Calculated properties

Ba₃MgFe₂O₉ (P3̄m1), neutral Ba vacancy (VBa) (site 2 of 2), supercell of 30 atoms / HSE / theoretical occupied-unoccupied gap: 0.000 eV / largest atomic spin magnetic moment: 2.631 μ_B
ordered In₀.₈Ga₀.₂As(100) surface (I4̄m2), d_slab = 8.5 Å / GGA-PBEsol / ionisation energy: 4.9 eV
Zr3NbBi, (001) film, about 11 Å thick (on the ordered crystal's own axes), with Sn for the outermost Bi / HSE / theoretical band gap: 0.0 eV
3R-indium monoselenide / r2SCAN+D3(BJ) / theoretical max. energy gap near EF: 0.867 eV / theoretical occupied-unoccupied gap: 0.867 eV [experimental value: band gap = 1.32 eV (rhombohedral, indirect)]